* Ru(0001) (clean surface), bis(ethylcyclopentadienyl)ruthenium adsorbed on a full inhibitor layer of 1,2-ethanedithiol (bound by ethanedithiol → C2H5S2* + ½ H2; 3.2 per nm²), less one molecule per cell,, A = 1.57 nm² per cell: rev-vdW-DF2//r2SCAN+rVV10 (remark: not checked against measurements) energy change on adsorption of the intact molecule (negative if bound) -1.07 eV